First-principles data

Task: estimate the r2SCAN meta-GGA result for Co1 Fe3 Y2 (space group R-3m, no. 166).
Answer: 4d-projected electron count per Y site in the occupied bands 2.4, barycentre of the filled part of the Y 4d band referenced to the Fermi energy -2.00 eV, 3d-projected electron count per Fe site in the occupied bands 6.7, barycentre of the filled part of the Fe 3d band referenced to the Fermi energy -2.43 eV, 3d-projected electron count per Co site in the occupied bands 7.8 and barycentre of the filled part of the Co 3d band referenced to the Fermi energy -2.14 eV

Q: What does r2SCAN meta-GGA give for TaW (space group Cmme)?
A: The 5d-projected electron count per Ta site in the occupied bands is 4.1, the barycentre of the filled part of the Ta 5d band referenced to the Fermi energy is -1.90 eV, the 5d-projected electron count per W site in the occupied bands is 4.9 and the barycentre of the filled part of the W 5d band referenced to the Fermi energy is -2.52 eV.

Q: What does r2SCAN meta-GGA give for V2Fe3Ge2 (space group R3m)?
A: The 3d-projected electron count per V site in the occupied bands is 3.9, the centre of gravity of the occupied V 3d states with respect to the top of the valence band is -2.18 eV, the 3d-projected electron count per Fe site in the occupied bands is 7.1, the centre of gravity of the occupied Fe 3d states with respect to the top of the valence band is -1.75 eV, the 4s-projected electron count per Ge site in the occupied bands is 1.4 and the centre of gravity of the occupied Ge 4s states with respect to the top of the valence band is -9.66 eV.

Task: estimate the r2SCAN meta-GGA result for Ag1 O8 Sc1 W2 (space group P1, no. 1).
Answer: 2p-projected electron count per O site in the occupied bands 4.8 and centre of gravity of the occupied O 2p states with respect to the top of the valence band -4.00 eV

Task: estimate the r2SCAN+rVV10 result for C20H16Cl2O4 (space group P-1, no. 2).
Answer: 2p-projected electron count per C site in the occupied bands 2.7, centre of gravity of the occupied C 2p states with respect to the top of the valence band -4.48 eV, 1s-projected electron count per H site in the occupied bands 0.7, centre of gravity of the occupied H 1s states with respect to the top of the valence band -5.28 eV, 2p-projected electron count per O site in the occupied bands 4.4 and centre of gravity of the occupied O 2p states with respect to the top of the valence band -3.73 eV

Q: What does r2SCAN meta-GGA give for Cu1 La3 O6 (space group Cmc2_1, no. 36)?
A: The 5d-projected electron count per La site in the occupied bands is 1.1, the centre of gravity of the occupied La 5d states with respect to the top of the valence band is -2.40 eV, the 4f-projected electron count per La site in the occupied bands is 0.2, the centre of gravity of the occupied La 4f states with respect to the top of the valence band is -1.49 eV, the 3d-projected electron count per Cu site in the occupied bands is 9.0 and the centre of gravity of the occupied Cu 3d states with respect to the top of the valence band is -3.36 eV.

Q: What does r2SCAN meta-GGA give for F4 H2 Ra1 (space group Fddd, no. 70)?
A: The 1s-projected electron count per H site in the occupied bands is 0.3, the centre of gravity of the occupied H 1s states with respect to the top of the valence band is -4.57 eV, the 2p-projected electron count per F site in the occupied bands is 5.7 and the centre of gravity of the occupied F 2p states with respect to the top of the valence band is -0.96 eV.

Q: What does r2SCAN meta-GGA give for Hf4FeCoP2 (space group Pm)?
A: The 3p-projected electron count per P site in the occupied bands is 3.8 and the barycentre of the filled part of the P 3p band referenced to the Fermi energy is -4.57 eV.

Task: estimate the r2SCAN+rVV10 result for La3 Sb3 Sr1 (space group P2_13, no. 198).
Answer: 5d-projected electron count per La site in the occupied bands 2.2, 4f-projected electron count per La site in the occupied bands 0.1, barycentre of the filled part of the La 4f band referenced to the Fermi energy -1.80 eV, 5s-projected electron count per Sb site in the occupied bands 1.5, barycentre of the filled part of the Sb 5s band referenced to the Fermi energy -9.30 eV and 5p-projected electron count per Sb site in the occupied bands 3.9

Q: What does r2SCAN meta-GGA give for stranskiite (CuZn2(AsO4)2)?
A: The 4p-projected electron count per As site in the occupied bands is 1.2, the centre of gravity of the occupied As 4p states with respect to the top of the valence band is -5.27 eV, the 2p-projected electron count per O site in the occupied bands is 5.1 and the centre of gravity of the occupied O 2p states with respect to the top of the valence band is -3.11 eV.

Q: What does r2SCAN+rVV10 give for C9H18N2O2 (space group P-1, no. 2)?
A: The 2p-projected electron count per C site in the occupied bands is 2.9, the centre of gravity of the occupied C 2p states with respect to the top of the valence band is -4.16 eV, the 1s-projected electron count per H site in the occupied bands is 0.7, the centre of gravity of the occupied H 1s states with respect to the top of the valence band is -4.72 eV, the 2p-projected electron count per O site in the occupied bands is 4.7 and the centre of gravity of the occupied O 2p states with respect to the top of the valence band is -2.53 eV.

Q: What does r2SCAN meta-GGA give for Cu2 Ti1 Zn2 (space group Immm, no. 71)?
A: The 3d-projected electron count per Ti site in the occupied bands is 3.2, the barycentre of the filled part of the Ti 3d band referenced to the Fermi energy is -1.52 eV, the 3d-projected electron count per Cu site in the occupied bands is 9.8, the barycentre of the filled part of the Cu 3d band referenced to the Fermi energy is -3.09 eV, the 3d-projected electron count per Zn site in the occupied bands is 9.9 and the barycentre of the filled part of the Zn 3d band referenced to the Fermi energy is -7.49 eV.